{"compound": "CoPd9Cu2", "space_group": "P4/mmm", "method": "r2SCAN meta-GGA", "mean Bader basin volume (Co) [Å³]": 10.9, "mean Bader basin volume (Pd) [Å³]": 15.2, "mean Bader basin volume (Cu) [Å³]": 11.2}
{"compound": "IrGa3", "space_group": "Cmcm", "method": "r2SCAN meta-GGA", "mean Bader basin volume (Ir) [Å³]": 21.2, "mean Bader basin volume (Ga) [Å³]": 14.3}
{"compound": "Y3Mn2Ga9", "space_group": "Immm", "method": "r2SCAN meta-GGA", "mean Bader basin volume (Y) [Å³]": 16.0, "mean Bader basin volume (Mn) [Å³]": 14.8, "mean Bader basin volume (Ga) [Å³]": 19.4}
{"compound": "Cu2GeS3", "space_group": "Cmc2_1", "method": "r2SCAN meta-GGA", "mean Bader basin volume (Cu) [Å³]": 13.6, "mean Bader basin volume (Ge) [Å³]": 13.6, "mean Bader basin volume (S) [Å³]": 23.0}
{"compound": "Ti5Zn3", "space_group": "P4/mmm", "method": "r2SCAN meta-GGA", "mean Bader basin volume (Ti) [Å³]": 13.3, "mean Bader basin volume (Zn) [Å³]": 19.3}
{"compound": "Ba6Rh2Au", "space_group": "P-31m", "method": "r2SCAN meta-GGA", "mean Bader basin volume (Ba) [Å³]": 41.8, "mean Bader basin volume (Rh) [Å³]": 43.0, "mean Bader basin volume (Au) [Å³]": 52.4}
{"compound": "Sr2Au6ZnSn", "space_group": "C2/m", "method": "r2SCAN meta-GGA", "mean Bader basin volume (Sr) [Å³]": 20.1, "mean Bader basin volume (Au) [Å³]": 27.0, "mean Bader basin volume (Zn) [Å³]": 14.5, "mean Bader basin volume (Sn) [Å³]": 23.9}
{"compound": "Nb2NiSe5", "space_group": "Cmcm", "method": "r2SCAN+rVV10", "mean Bader basin volume (Ni) [Å³]": 12.2, "mean Bader basin volume (Nb) [Å³]": 13.0, "mean Bader basin volume (Se) [Å³]": 27.6}
{"compound": "PdCuAgAu", "space_group": "P4mm", "method": "r2SCAN meta-GGA", "mean Bader basin volume (Pd) [Å³]": 16.2, "mean Bader basin volume (Cu) [Å³]": 10.8, "mean Bader basin volume (Ag) [Å³]": 15.8, "mean Bader basin volume (Au) [Å³]": 18.3}
{"compound": "Zr3IrPd2", "space_group": "Cmmm", "method": "r2SCAN meta-GGA", "mean Bader basin volume (Zr) [Å³]": 14.0, "mean Bader basin volume (Ir) [Å³]": 25.0, "mean Bader basin volume (Pd) [Å³]": 21.6}
{"compound": "InO", "space_group": "I4/mmm", "method": "r2SCAN meta-GGA", "mean Bader basin volume (In) [Å³]": 21.2, "mean Bader basin volume (O) [Å³]": 14.9}
{"compound": "Rb3Ca2PaTe6", "space_group": "C2/m", "method": "r2SCAN+rVV10", "mean Bader basin volume (Rb) [Å³]": 30.0, "mean Bader basin volume (Ca) [Å³]": 15.1, "mean Bader basin volume (Pa) [Å³]": 22.3, "mean Bader basin volume (Te) [Å³]": 51.8}
{"compound": "K3AuCl6", "space_group": "P2_1/c", "method": "r2SCAN+rVV10", "mean Bader basin volume (K) [Å³]": 21.3, "mean Bader basin volume (Au) [Å³]": 18.8, "mean Bader basin volume (Cl) [Å³]": 32.3}
{"compound": "RbGd2CuSeS3", "space_group": "Cmcm", "method": "r2SCAN meta-GGA", "mean Bader basin volume (Rb) [Å³]": 25.6, "mean Bader basin volume (Gd) [Å³]": 17.1, "mean Bader basin volume (Cu) [Å³]": 14.0, "mean Bader basin volume (Se) [Å³]": 31.6, "mean Bader basin volume (S) [Å³]": 30.7}
{"compound": "VTeI", "space_group": "P21/m", "method": "r2SCAN+rVV10", "mean Bader basin volume (V) [Å³]": 12.0, "mean Bader basin volume (Te) [Å³]": 37.3, "mean Bader basin volume (I) [Å³]": 38.0}
{"compound": "NaUI4Cl2", "space_group": "C2", "method": "r2SCAN+U", "mean Bader basin volume (Na) [Å³]": 10.7, "mean Bader basin volume (U) [Å³]": 19.6, "mean Bader basin volume (I) [Å³]": 52.1, "mean Bader basin volume (Cl) [Å³]": 37.0}
{"compound": "Gd2InSbO7", "space_group": "Imma", "method": "r2SCAN meta-GGA", "mean Bader basin volume (Gd) [Å³]": 14.5, "mean Bader basin volume (In) [Å³]": 11.8, "mean Bader basin volume (Sb) [Å³]": 9.0, "mean Bader basin volume (O) [Å³]": 13.6}
{"compound": "Bi4Ir2O11", "space_group": "P-1", "method": "r2SCAN meta-GGA", "mean Bader basin volume (Bi) [Å³]": 18.2, "mean Bader basin volume (Ir) [Å³]": 11.9, "mean Bader basin volume (O) [Å³]": 12.7}
{"compound": "BaSrMgSbP", "space_group": "Cmc2_1", "method": "r2SCAN+rVV10", "mean Bader basin volume (Ba) [Å³]": 31.4, "mean Bader basin volume (Sr) [Å³]": 20.7, "mean Bader basin volume (Mg) [Å³]": 7.8, "mean Bader basin volume (Sb) [Å³]": 53.8, "mean Bader basin volume (P) [Å³]": 46.2}
{"compound": "FrK5Cl6", "space_group": "C2/m", "method": "r2SCAN+rVV10", "mean Bader basin volume (Fr) [Å³]": 42.4, "mean Bader basin volume (K) [Å³]": 21.9, "mean Bader basin volume (Cl) [Å³]": 39.6}
{"compound": "C5H4AgN2O6Re", "space_group": "P2_1/c", "method": "r2SCAN+rVV10", "mean Bader basin volume (Ag) [Å³]": 19.6, "mean Bader basin volume (Re) [Å³]": 11.8, "mean Bader basin volume (C) [Å³]": 8.6, "mean Bader basin volume (O) [Å³]": 17.1, "mean Bader basin volume (N) [Å³]": 13.3, "mean Bader basin volume (H) [Å³]": 4.1}
{"compound": "Y2ZrInC", "space_group": "P4/mmm", "method": "r2SCAN meta-GGA", "mean Bader basin volume (Y) [Å³]": 16.4, "mean Bader basin volume (Zr) [Å³]": 19.0, "mean Bader basin volume (In) [Å³]": 40.5, "mean Bader basin volume (C) [Å³]": 17.8}
{"compound": "Ba3Au4As4", "space_group": "C2/m", "method": "r2SCAN+rVV10", "mean Bader basin volume (Ba) [Å³]": 26.2, "mean Bader basin volume (Au) [Å³]": 25.5, "mean Bader basin volume (As) [Å³]": 24.5}
{"compound": "TlLaOSe", "space_group": "C2/m", "method": "r2SCAN+rVV10", "mean Bader basin volume (Tl) [Å³]": 30.1, "mean Bader basin volume (La) [Å³]": 19.5, "mean Bader basin volume (O) [Å³]": 13.1, "mean Bader basin volume (Se) [Å³]": 33.0}
{"compound": "VCoAl", "space_group": "Cmcm", "method": "r2SCAN meta-GGA", "mean Bader basin volume (V) [Å³]": 11.4, "mean Bader basin volume (Co) [Å³]": 18.0, "mean Bader basin volume (Al) [Å³]": 6.8}
{"compound": "BiAlGeO5", "space_group": "Pbam", "method": "r2SCAN meta-GGA", "mean Bader basin volume (Bi) [Å³]": 16.2, "mean Bader basin volume (Al) [Å³]": 3.2, "mean Bader basin volume (Ge) [Å³]": 7.2, "mean Bader basin volume (O) [Å³]": 12.6}
{"compound": "LaMnNiGe2", "space_group": "I-4m2", "method": "r2SCAN meta-GGA", "mean Bader basin volume (La) [Å³]": 21.6, "mean Bader basin volume (Mn) [Å³]": 13.4, "mean Bader basin volume (Ni) [Å³]": 15.3, "mean Bader basin volume (Ge) [Å³]": 20.9}
{"compound": "AmMo2O7F", "space_group": "P2/c", "method": "r2SCAN meta-GGA", "mean Bader basin volume (Am) [Å³]": 17.4, "mean Bader basin volume (Mo) [Å³]": 9.7, "mean Bader basin volume (O) [Å³]": 15.8, "mean Bader basin volume (F) [Å³]": 17.2}
{"compound": "In6Sn", "space_group": "R-3", "method": "r2SCAN meta-GGA", "mean Bader basin volume (In) [Å³]": 26.5, "mean Bader basin volume (Sn) [Å³]": 29.3}
{"compound": "GdRhPt", "space_group": "Imma", "method": "r2SCAN meta-GGA", "mean Bader basin volume (Gd) [Å³]": 16.4, "mean Bader basin volume (Rh) [Å³]": 18.1, "mean Bader basin volume (Pt) [Å³]": 20.3}
{"compound": "Au8Ge3Bi3", "space_group": "C2/m", "method": "r2SCAN meta-GGA", "mean Bader basin volume (Au) [Å³]": 22.3, "mean Bader basin volume (Ge) [Å³]": 16.8, "mean Bader basin volume (Bi) [Å³]": 25.1}
{"compound": "Ba2RhPtSn4", "space_group": "Amm2", "method": "r2SCAN meta-GGA", "mean Bader basin volume (Ba) [Å³]": 28.2, "mean Bader basin volume (Rh) [Å³]": 23.3, "mean Bader basin volume (Pt) [Å³]": 26.7, "mean Bader basin volume (Sn) [Å³]": 27.7}